DFT results

We ran SOGGA on an ultrathin sheet of monoclinic Fe1 Nb2 S6 [No. 12] (1-layer-thick film) and found that its net magnetic moment μ is 0.2 Bohr magnetons per atom.
We ran r2SCAN meta-GGA on cubic Co3 Ru1 V4 [No. 229] and found that its net magnetic moment μ is 0.8 Bohr magnetons per atom.
We ran r2SCAN+rVV10 on a (010) slab of orthorhombic Cr1 Rh5 [No. 65] (slab thickness = 5.6 Å) (remark: doubtful) and found that its net magnetic moment μ is 0.2 Bohr magnetons per atom.
When hexagonal Dy3 In5 Pd1 [No. 189] is calculated with DFT (PBEsol), the net magnetic moment μ is 1.6 Bohr magnetons per atom.
We ran r2SCAN+rVV10 on orthorhombic Co1 Rh1 Sc1 Sn1 [No. 47] and found that its net magnetic moment μ is 0.2 Bohr magnetons per atom.
We ran PBEsol+SOC on tetragonal Ge1 Nd1 Ti1 [No. 129] and found that its net magnetic moment μ is 1.3 Bohr magnetons per atom.
When the (100) surface of ZrCoCu2 [I4/mmm] (5.4 Å film) is calculated with DFT (PBEsol), the net magnetic moment μ is 0.2 Bohr magnetons per atom.
When triclinic Ag1 Br5 Cl1 K1 Re1 [No. 1] is calculated with r2SCANh, the net magnetic moment μ is 0.3 Bohr magnetons per atom.
When a (110) slab of tetragonal Co1 Pd1 Ti2 [No. 123] (slab thickness = 9.9 Å) is calculated with r2SCAN meta-GGA (remark: doubtful), the net magnetic moment μ is 0.1 Bohr magnetons per atom.
When trigonal Au1 Co1 In1 [No. 156] is calculated with DFT (PBEsol), the net magnetic moment μ is 0.3 Bohr magnetons per atom.
When a (0001) slab of rhombohedral Co3 V1 [No. 166] (slab thickness = 19.9 Å) is calculated with r2SCAN meta-GGA (remark: doubtful), the net magnetic moment μ is 0.5 Bohr magnetons per atom.
We ran r2SCAN+rVV10 on SnIrPtO6 [Cm] and found that its net magnetic moment μ is 0.1 Bohr magnetons per atom.